Simulation summary

* monoclinic PdTiSi$_{2}$ (P2$_{1}$/m, monoclinic): LDA (remark: doubtful: it includes the strain energy of another functional's geometry) E$_{f}$ -0.54 eV per atom
* tetragonal ordered ZnSe$_{0.5}$Te$_{0.25}$S$_{0.25}$ (I$\bar{4}$2m, tetragonal), neutral Ar interstitial, 32-atom cell, μ$_{i}$ = μ$_{i}$(pure element): r²SCAN+SOC (remark: doubtful: it includes the strain energy of another functional's geometry) energy of formation 3.90 eV
* ZnTe, film with its surfaces parallel to the (10$\bar{1}$0) planes, film thickness ~7 Å: GGA-PBEsol IP 5.19 eV
* tetragonal NiCoSi$_{4}$ (P4/mmm, tetragonal), -1% biaxial strain in the (001) plane: GGA-PBEsol average DOS within approximately ±0.4 eV of the Fermi level 0.182 states/eV per atom